First-principles data

When a (100)-oriented monoclinic lead mercury sulfide Pb2HgS3 surface [C2/m] (thickness t = 12.0 Å) is calculated with PET-OMat-S (machine-learned potential), the surface energy is 0.21 J/m2. We ran LDA on the (010) surface of Sc3NiCu2 [Cmmm] (13.4 Å film) and found that its work function is 3.68 eV. We ran PBEsol+DMFT on a film, in (110) orientation, of Ni4Zn intermetallic (around 12 Å thick, {210} surface in the parent cubic setting) and found that its calculated band gap is 0.00 eV. When the V_C^0 defect in tetragonal lanthanum cobalt carbide LaCoC [P42/mmc] (24-atom cell, μ_i = μ_i(pure element)) is calculated with r2SCAN+rVV10, the formation energy is 1.00 eV.